Relaxed structures from a DFT study of C on N's site at the threading edge (a-type) dislocation in AlN (P63mc)

They can include metastable forms and reference structures, such as a clean host or a free molecule. Learned potentials proposed many of the starting structures, and made any amorphous part.

The host after the guest has left (340 Al and 340 N atoms), relaxed in r2SCAN:
680
Lattice="26.4386 0 -0.0002 1.6211 26.9622 -0.0001 0 0 9.9566" pbc="T T T"
Al 19.2 10.926 0.002
Al 16.258 11.101 0
Al 20.704 13.584 0.004
Al 17.787 13.777 0.007
Al 14.876 13.997 0.003
Al 22.176 16.227 -0.001
Al 19.315 16.435 0.017
Al 16.41 16.67 0.015
Al 13.468 16.857 0.004
Al 18.048 19.339 0.019
Al 15.073 19.511 0.013
Al 12.04 19.626 0.002
Al 20.046 21.948 0.018
Al 16.9 22.112 0.006
Al 13.722 22.256 0.001
Al 20.882 19.05 0.364
N 21.138 20.967 1.177
N 8.979 9.05 1.825
N 23.369 19.023 1.806
N 26.292 19.329 1.838
N 24.242 21.859 1.849
N 22.19 0.134 1.897
N 18.919 0.161 1.904
N 15.602 0.339 1.907
N 25.509 0.267 1.892
N 2.393 0.436 1.893
N 12.281 0.546 1.906
N 5.707 0.6 1.898
N 8.992 0.657 1.904
N 20.57 2.802 1.898
N 23.807 2.822 1.895
N 0.649 2.941 1.895
N 17.327 2.878 1.903
N 3.967 3.111 1.897
N 14.028 3.054 1.905
N 7.326 3.307 1.903
N 10.675 3.281 1.906
N 19.01 5.5 1.899
N 22.187 5.468 1.895
N 25.376 5.518 1.894
N 15.807 5.614 1.905
N 2.168 5.652 1.898
N 12.527 5.831 1.912
N 5.467 5.871 1.907
N 8.986 6.239 1.936
N 20.657 8.172 1.89
N 23.721 8.177 1.887
N 17.613 8.262 1.893
N 26.773 8.278 1.884
N 14.624 8.442 1.89
N 3.332 8.47 1.88
N 11.748 8.722 1.865
N 6.203 8.758 1.857
N 19.204 10.93 1.889
N 22.188 10.869 1.882
N 25.172 10.939 1.876
N 1.677 11.129 1.876
N 16.264 11.114 1.891
N 4.582 11.376 1.87
N 13.365 11.354 1.883
N 7.482 11.614 1.859
N 10.476 11.605 1.864
N 20.707 13.574 1.882
N 23.661 13.588 1.869
N 17.79 13.778 1.896
N 26.576 13.792 1.869
N 3.049 14.028 1.87
N 14.89 14.019 1.893
N 5.98 14.231 1.869
N 11.968 14.225 1.881
N 8.977 14.298 1.873
N 22.173 16.183 1.859
N 19.294 16.383 1.898
N 25.045 16.432 1.851
N 1.512 16.689 1.86
N 16.418 16.687 1.904
N 4.463 16.875 1.869
N 13.477 16.876 1.891
N 7.465 16.972 1.876
N 10.484 16.973 1.883
N 18.106 19.316 1.908
N 2.855 19.508 1.865
N 15.092 19.516 1.904
N 5.904 19.623 1.877
N 12.046 19.631 1.893
N 8.976 19.666 1.885
N 19.996 21.848 1.926
N 16.89 22.084 1.915
N 27.462 22.067 1.873
N 4.216 22.217 1.88
N 13.719 22.246 1.903
N 7.393 22.306 1.888
N 10.558 22.318 1.895
N 22.168 24.367 1.904
N 18.787 24.576 1.914
N 25.569 24.555 1.883
N 2.455 24.738 1.885
N 15.47 24.798 1.909
N 5.734 24.887 1.89
N 12.211 24.936 1.903
N 8.979 24.965 1.896
Al 22.788 20.734 2.316
Al 24.932 18.214 2.425
Al 25.929 21.094 2.436
Al 23.949 23.632 2.443
Al 22.189 1.95 2.474
Al 18.938 1.979 2.478
Al 15.645 2.143 2.481
Al 25.471 2.061 2.474
Al 2.341 2.225 2.475
Al 5.674 2.402 2.477
Al 12.318 2.352 2.482
Al 8.995 2.472 2.48
Al 20.591 4.604 2.48
Al 23.79 4.622 2.478
Al 0.581 4.731 2.478
Al 17.385 4.68 2.483
Al 14.129 4.848 2.487
Al 3.857 4.897 2.481
Al 7.225 5.1 2.5
Al 10.784 5.07 2.507
Al 19.106 7.297 2.488
Al 22.19 7.264 2.484
Al 25.279 7.314 2.482
Al 1.907 7.441 2.483
Al 16.051 7.41 2.491
Al 4.9 7.633 2.486
Al 13.058 7.6 2.492
Al 7.714 7.937 2.497
Al 10.224 7.907 2.495
Al 20.68 9.962 2.488
Al 23.7 9.967 2.482
Al 17.681 10.056 2.492
Al 26.7 10.072 2.479
Al 14.734 10.242 2.489
Al 3.212 10.267 2.477
Al 6.11 10.529 2.476
Al 11.835 10.501 2.482
Al 8.975 10.748 2.477
Al 22.189 12.644 2.485
Al 19.2 12.709 2.494
Al 25.171 12.722 2.475
Al 1.662 12.926 2.471
Al 16.272 12.907 2.494
Al 13.366 13.144 2.487
Al 4.574 13.162 2.473
Al 7.492 13.364 2.479
Al 10.454 13.355 2.484
Al 20.69 15.324 2.499
Al 23.67 15.35 2.477
Al 17.78 15.559 2.508
Al 26.571 15.585 2.461
Al 3.041 15.822 2.466
Al 14.888 15.813 2.495
Al 5.986 16.005 2.475
Al 11.954 15.999 2.488
Al 8.973 16.067 2.481
Al 22.056 17.91 2.462
Al 19.451 18.15 2.486
Al 1.411 18.482 2.452
Al 16.524 18.474 2.503
Al 4.409 18.659 2.466
Al 13.532 18.659 2.492
Al 7.449 18.752 2.475
Al 10.499 18.753 2.483
Al 18.375 21.067 2.511
Al 2.665 21.287 2.457
Al 15.251 21.301 2.49
Al 5.827 21.406 2.468
Al 12.115 21.416 2.484
Al 8.975 21.451 2.477
Al 20.422 23.642 2.474
Al 27.286 23.844 2.454
Al 17.064 23.875 2.486
Al 4.129 24.001 2.464
Al 13.803 24.037 2.484
Al 7.37 24.096 2.472
Al 10.584 24.109 2.479
Al 22.172 26.227 2.468
Al 25.504 26.348 2.466
Al 18.844 26.392 2.476
Al 2.39 26.523 2.468
Al 15.52 26.598 2.482
Al 5.701 26.68 2.471
Al 12.234 26.737 2.48
Al 8.978 26.764 2.476
N 7.685 7.84 4.347
N 10.258 7.821 4.349
N 8.975 10.718 4.334
N 26.591 15.557 4.346
N 22.155 17.895 4.31
N 24.994 18.184 4.296
N 1.434 18.465 4.344
N 22.725 20.685 4.252
N 18.935 2.003 4.39
N 22.19 1.972 4.385
N 25.472 2.087 4.382
N 15.641 2.174 4.392
N 2.342 2.254 4.384
N 5.678 2.429 4.391
N 12.312 2.379 4.397
N 8.995 2.494 4.395
N 20.592 4.617 4.385
N 23.79 4.637 4.382
N 0.577 4.75 4.382
N 17.388 4.695 4.389
N 3.852 4.918 4.387
N 14.132 4.869 4.393
N 7.237 5.13 4.397
N 10.765 5.105 4.399
N 19.111 7.296 4.38
N 22.19 7.266 4.377
N 25.274 7.314 4.374
N 1.892 7.434 4.37
N 16.065 7.402 4.38
N 4.868 7.607 4.364
N 13.089 7.576 4.372
N 17.677 10.044 4.38
N 20.677 9.955 4.377
N 23.7 9.96 4.371
N 26.704 10.058 4.366
N 3.218 10.245 4.365
N 14.731 10.223 4.378
N 6.115 10.499 4.355
N 11.832 10.473 4.364
N 22.184 12.637 4.371
N 19.19 12.701 4.381
N 25.181 12.705 4.36
N 1.679 12.902 4.36
N 16.263 12.895 4.384
N 4.589 13.139 4.36
N 13.354 13.122 4.376
N 7.501 13.343 4.354
N 10.447 13.335 4.359
N 20.679 15.334 4.382
N 23.677 15.333 4.354
N 17.782 15.565 4.397
N 3.058 15.8 4.356
N 14.88 15.795 4.385
N 5.997 15.989 4.36
N 11.947 15.983 4.374
N 8.974 16.055 4.365
N 19.377 18.216 4.372
N 16.503 18.473 4.395
N 4.418 18.651 4.36
N 7.452 18.748 4.369
N 10.498 18.748 4.377
N 13.524 18.65 4.385
N 18.424 21.101 4.417
N 25.896 21.093 4.354
N 2.653 21.293 4.367
N 15.265 21.305 4.4
N 5.824 21.414 4.373
N 12.12 21.421 4.389
N 8.977 21.457 4.38
N 20.408 23.684 4.388
N 23.913 23.664 4.366
N 17.069 23.901 4.405
N 27.275 23.869 4.369
N 4.127 24.023 4.376
N 7.372 24.113 4.381
N 10.587 24.124 4.388
N 13.806 24.054 4.396
N 22.167 26.256 4.39
N 18.838 26.436 4.39
N 25.499 26.376 4.381
N 2.39 26.553 4.379
N 15.517 26.626 4.396
N 5.703 26.707 4.384
N 8.98 26.786 4.388
N 12.233 26.759 4.393
Al 12.538 5.841 4.947
Al 5.451 5.879 4.941
Al 8.979 6.296 4.866
Al 8.977 8.991 4.947
Al 25.064 16.417 4.944
Al 23.471 19.031 4.878
Al 26.309 19.311 4.935
Al 24.132 21.837 4.888
Al 27.432 22.074 4.941
Al 18.917 0.198 4.966
Al 22.196 0.166 4.958
Al 25.509 0.293 4.958
Al 15.592 0.38 4.971
Al 2.392 0.464 4.96
Al 5.706 0.623 4.962
Al 12.276 0.572 4.969
Al 8.99 0.677 4.965
Al 20.572 2.824 4.965
Al 23.81 2.845 4.961
Al 17.326 2.904 4.967
Al 0.649 2.965 4.961
Al 3.964 3.136 4.96
Al 14.025 3.083 4.966
Al 7.324 3.332 4.957
Al 10.672 3.309 4.959
Al 19.015 5.511 4.968
Al 22.189 5.48 4.966
Al 25.373 5.531 4.962
Al 15.816 5.626 4.965
Al 2.157 5.664 4.957
Al 20.659 8.172 4.973
Al 23.721 8.177 4.969
Al 17.617 8.257 4.976
Al 26.77 8.273 4.966
Al 14.631 8.428 4.975
Al 3.325 8.455 4.965
Al 6.207 8.721 4.958
Al 11.745 8.688 4.963
Al 19.2 10.924 4.981
Al 22.188 10.864 4.975
Al 25.178 10.93 4.968
Al 1.687 11.111 4.963
Al 16.257 11.099 4.98
Al 13.353 11.331 4.974
Al 4.593 11.352 4.963
Al 7.491 11.585 4.964
Al 10.463 11.575 4.968
Al 20.703 13.576 4.988
Al 23.669 13.578 4.972
Al 17.785 13.771 4.99
Al 26.592 13.772 4.958
Al 3.064 14.007 4.959
Al 14.875 13.997 4.982
Al 5.993 14.211 4.964
Al 11.953 14.202 4.975
Al 8.975 14.281 4.968
Al 22.186 16.198 4.99
Al 19.307 16.422 5.01
Al 1.525 16.669 4.95
Al 16.404 16.669 4.994
Al 4.472 16.86 4.96
Al 13.466 16.857 4.984
Al 7.467 16.962 4.967
Al 10.479 16.961 4.974
Al 18.049 19.315 5.025
Al 2.857 19.5 4.953
Al 15.073 19.508 4.992
Al 5.903 19.62 4.963
Al 12.039 19.626 4.979
Al 8.974 19.664 4.97
Al 16.882 22.113 5.006
Al 4.207 22.228 4.957
Al 7.39 22.316 4.965
Al 10.557 22.327 4.972
Al 13.719 22.256 4.983
Al 22.18 24.425 4.961
Al 25.557 24.57 4.95
Al 18.761 24.655 4.987
Al 2.448 24.76 4.955
Al 15.462 24.828 4.979
Al 5.731 24.908 4.961
Al 8.977 24.982 4.966
Al 12.208 24.954 4.972
Al 20.899 18.937 5.078
Al 19.951 22.015 5.087
N 23.541 18.984 6.746
N 11.749 8.723 6.843
N 6.204 8.757 6.835
N 8.98 9.05 6.803
N 4.582 11.374 6.849
N 7.482 11.614 6.838
N 10.476 11.605 6.842
N 23.66 13.601 6.849
N 26.582 13.784 6.844
N 3.051 14.026 6.848
N 5.982 14.23 6.848
N 25.073 16.416 6.824
N 1.524 16.685 6.841
N 4.469 16.875 6.847
N 26.352 19.329 6.822
N 2.878 19.511 6.841
N 24.199 21.844 6.794
N 27.46 22.07 6.84
N 22.191 0.14 6.875
N 18.919 0.173 6.884
N 25.507 0.265 6.87
N 2.392 0.436 6.871
N 15.594 0.356 6.885
N 5.706 0.6 6.876
N 12.279 0.55 6.884
N 8.991 0.658 6.882
N 20.571 2.807 6.876
N 23.807 2.824 6.873
N 0.649 2.94 6.873
N 17.327 2.883 6.882
N 3.967 3.111 6.876
N 14.025 3.06 6.883
N 7.326 3.308 6.881
N 10.674 3.283 6.884
N 19.01 5.503 6.877
N 22.188 5.471 6.873
N 25.376 5.519 6.872
N 15.807 5.618 6.883
N 2.168 5.652 6.876
N 12.526 5.834 6.89
N 5.467 5.87 6.885
N 8.986 6.239 6.915
N 20.658 8.177 6.869
N 23.721 8.18 6.865
N 17.615 8.268 6.872
N 26.773 8.278 6.862
N 14.626 8.446 6.868
N 3.333 8.468 6.858
N 19.208 10.944 6.868
N 22.187 10.879 6.861
N 25.171 10.943 6.855
N 1.679 11.126 6.853
N 16.269 11.123 6.871
N 13.366 11.355 6.861
N 20.711 13.609 6.864
N 17.802 13.806 6.877
N 14.892 14.022 6.87
N 11.969 14.224 6.859
N 8.977 14.298 6.851
N 22.186 16.251 6.853
N 19.319 16.491 6.896
N 16.413 16.697 6.88
N 13.476 16.876 6.871
N 7.467 16.972 6.854
N 10.484 16.972 6.861
N 20.9 19.143 6.861
N 18.033 19.351 6.901
N 15.067 19.522 6.88
N 5.911 19.624 6.854
N 12.039 19.632 6.871
N 8.977 19.666 6.862
N 20.006 21.962 6.875
N 16.88 22.103 6.897
N 4.217 22.219 6.856
N 13.717 22.249 6.883
N 7.394 22.308 6.865
N 10.557 22.319 6.873
N 22.166 24.392 6.884
N 25.56 24.545 6.864
N 18.764 24.636 6.893
N 2.454 24.737 6.862
N 15.464 24.808 6.887
N 5.733 24.888 6.868
N 12.21 24.938 6.881
N 8.978 24.966 6.874
Al 1.666 12.92 7.45
Al 26.588 15.57 7.44
Al 3.05 15.818 7.445
Al 25.026 18.187 7.418
Al 1.451 18.48 7.434
Al 4.423 18.659 7.446
Al 22.935 20.586 7.43
Al 25.94 21.088 7.406
Al 2.667 21.288 7.43
Al 5.828 21.407 7.445
Al 23.928 23.619 7.423
Al 27.284 23.843 7.432
Al 4.129 24.002 7.442
Al 22.173 26.235 7.449
Al 25.5 26.344 7.442
Al 2.39 26.522 7.445
Al 5.7 26.68 7.449
Al 18.939 1.986 7.457
Al 22.19 1.953 7.452
Al 25.47 2.06 7.452
Al 2.341 2.225 7.453
Al 15.642 2.154 7.461
Al 5.674 2.402 7.455
Al 12.316 2.356 7.461
Al 8.995 2.473 7.458
Al 20.592 4.607 7.459
Al 23.791 4.624 7.457
Al 0.581 4.731 7.457
Al 17.386 4.684 7.462
Al 3.857 4.896 7.46
Al 14.128 4.852 7.465
Al 7.225 5.1 7.479
Al 10.783 5.072 7.486
Al 19.107 7.301 7.466
Al 22.19 7.267 7.462
Al 25.279 7.316 7.46
Al 1.907 7.442 7.462
Al 16.052 7.413 7.469
Al 4.901 7.632 7.464
Al 13.059 7.603 7.471
Al 7.714 7.936 7.475
Al 10.225 7.908 7.473
Al 20.68 9.968 7.467
Al 23.698 9.971 7.461
Al 17.685 10.064 7.47
Al 26.699 10.073 7.457
Al 14.738 10.247 7.467
Al 3.213 10.265 7.456
Al 6.111 10.528 7.454
Al 11.837 10.502 7.46
Al 8.976 10.748 7.455
Al 19.208 12.729 7.474
Al 22.187 12.658 7.464
Al 25.17 12.726 7.454
Al 16.281 12.922 7.472
Al 13.369 13.145 7.466
Al 4.576 13.16 7.452
Al 7.494 13.363 7.458
Al 10.456 13.355 7.462
Al 20.699 15.378 7.477
Al 23.674 15.367 7.451
Al 17.803 15.603 7.48
Al 14.892 15.814 7.474
Al 5.99 16.003 7.454
Al 11.955 15.998 7.467
Al 8.974 16.066 7.46
Al 22.162 17.994 7.482
Al 19.429 18.301 7.532
Al 16.498 18.488 7.484
Al 13.521 18.66 7.471
Al 7.452 18.752 7.454
Al 10.497 18.753 7.462
Al 18.44 21.124 7.459
Al 15.255 21.304 7.47
Al 12.114 21.417 7.462
Al 8.976 21.451 7.454
Al 20.396 23.657 7.455
Al 17.066 23.891 7.463
Al 13.803 24.04 7.462
Al 7.37 24.096 7.45
Al 10.584 24.11 7.457
Al 18.837 26.42 7.462
Al 15.518 26.606 7.46
Al 12.234 26.739 7.458
Al 8.978 26.765 7.454
N 23.021 20.656 9.226
N 1.892 7.434 9.348
N 4.869 7.607 9.343
N 7.685 7.84 9.325
N 10.258 7.821 9.327
N 23.699 9.961 9.349
N 26.703 10.059 9.345
N 3.218 10.245 9.343
N 6.115 10.499 9.334
N 11.833 10.473 9.342
N 8.975 10.718 9.312
N 22.184 12.64 9.348
N 25.178 12.709 9.339
N 1.68 12.899 9.339
N 4.59 13.138 9.338
N 7.501 13.343 9.333
N 10.448 13.335 9.338
N 20.682 15.342 9.35
N 23.67 15.347 9.327
N 26.596 15.549 9.328
N 3.061 15.798 9.335
N 5.999 15.989 9.339
N 8.975 16.055 9.344
N 25.015 18.163 9.299
N 1.447 18.463 9.327
N 4.424 18.65 9.34
N 7.454 18.748 9.348
N 25.974 21.106 9.323
N 2.675 21.295 9.342
N 23.937 23.665 9.348
N 27.287 23.875 9.349
N 18.936 2.001 9.37
N 22.19 1.972 9.364
N 25.473 2.09 9.36
N 15.641 2.172 9.373
N 2.343 2.256 9.362
N 5.678 2.429 9.37
N 12.312 2.379 9.376
N 8.995 2.495 9.373
N 20.592 4.617 9.363
N 23.79 4.638 9.36
N 17.388 4.695 9.368
N 0.577 4.751 9.36
N 3.852 4.919 9.365
N 14.132 4.868 9.372
N 7.237 5.13 9.375
N 10.765 5.105 9.378
N 19.111 7.296 9.358
N 22.19 7.266 9.355
N 25.274 7.315 9.352
N 16.065 7.402 9.358
N 13.09 7.576 9.35
N 17.678 10.046 9.358
N 20.677 9.957 9.354
N 14.732 10.224 9.356
N 19.192 12.705 9.357
N 16.265 12.898 9.361
N 13.355 13.123 9.354
N 17.788 15.574 9.365
N 14.883 15.795 9.365
N 11.948 15.983 9.352
N 22.107 17.966 9.365
N 19.41 18.256 9.431
N 16.5 18.474 9.379
N 10.499 18.748 9.356
N 13.524 18.651 9.366
N 18.431 21.121 9.382
N 15.268 21.307 9.381
N 5.831 21.414 9.351
N 12.121 21.421 9.367
N 8.979 21.457 9.358
N 20.415 23.686 9.385
N 17.07 23.907 9.385
N 4.132 24.025 9.354
N 7.373 24.114 9.36
N 10.587 24.125 9.366
N 13.807 24.055 9.375
N 22.171 26.251 9.373
N 18.84 26.431 9.38
N 25.504 26.382 9.357
N 2.393 26.557 9.357
N 15.517 26.627 9.376
N 5.705 26.708 9.362
N 8.981 26.787 9.367
N 12.233 26.759 9.372
Al 8.979 6.296 9.844
Al 18.92 0.193 9.943
Al 22.198 0.164 9.935
Al 25.511 0.296 9.935
Al 15.594 0.375 9.95
Al 2.394 0.466 9.939
Al 5.707 0.624 9.941
Al 12.276 0.572 9.947
Al 8.99 0.678 9.943
Al 20.573 2.823 9.943
Al 23.81 2.845 9.939
Al 17.327 2.902 9.945
Al 0.649 2.967 9.939
Al 3.965 3.137 9.938
Al 14.026 3.082 9.945
Al 7.325 3.332 9.935
Al 10.673 3.309 9.937
Al 19.015 5.511 9.946
Al 22.189 5.48 9.944
Al 25.373 5.532 9.94
Al 15.816 5.626 9.943
Al 2.157 5.665 9.935
Al 12.538 5.84 9.926
Al 5.452 5.88 9.919
Al 23.721 8.178 9.947
Al 26.77 8.274 9.944
Al 3.325 8.455 9.944
Al 6.207 8.721 9.937
Al 11.745 8.688 9.942
Al 8.978 8.991 9.925
Al 25.177 10.932 9.946
Al 1.687 11.11 9.942
Al 4.594 11.352 9.941
Al 7.491 11.585 9.942
Al 10.463 11.575 9.946
Al 23.665 13.588 9.947
Al 26.593 13.768 9.939
Al 3.065 14.006 9.938
Al 5.993 14.211 9.942
Al 8.975 14.281 9.946
Al 25.068 16.405 9.929
Al 1.526 16.667 9.929
Al 4.473 16.859 9.939
Al 7.468 16.961 9.945
Al 23.494 19.022 9.88
Al 26.324 19.319 9.907
Al 2.865 19.502 9.934
Al 5.907 19.621 9.942
Al 8.975 19.664 9.949
Al 24.243 21.846 9.884
Al 27.469 22.082 9.924
Al 4.217 22.23 9.936
Al 7.393 22.317 9.943
Al 22.189 24.409 9.93
Al 25.568 24.58 9.924
Al 2.455 24.766 9.933
Al 5.734 24.91 9.939
Al 8.978 24.982 9.945
Al 12.209 24.954 9.95
Al 20.659 8.173 9.951
Al 17.617 8.258 9.953
Al 14.631 8.428 9.952
Al 22.188 10.867 9.953
Al 13.353 11.331 9.952
Al 11.954 14.202 9.953
Al 10.479 16.961 9.952
Al 10.558 22.327 9.95
Al 18.775 24.634 9.954
Al 15.465 24.826 9.955
